Calculated properties

We ran DFT (r2SCAN) on ScHf2B6 in P6/mmm and found that its incompressibility is 237 GPa. We ran DFT (r2SCAN) on CaCu5-type LaNi5 in P6/mmm and found that its elongation of the equilibrium morphology is 1.09, its equilibrium morphology flatness is 1, its area fraction of the dominant facet family in the Wulff shape is 33 %, its weighted surface energy γ̄ (Wulff shape) is 1.87 J/m^2, its formation energy at a particle size of 5 nm is -0.034 eV atom⁻¹ and its sphericity of the equilibrium crystal shape is 0.97.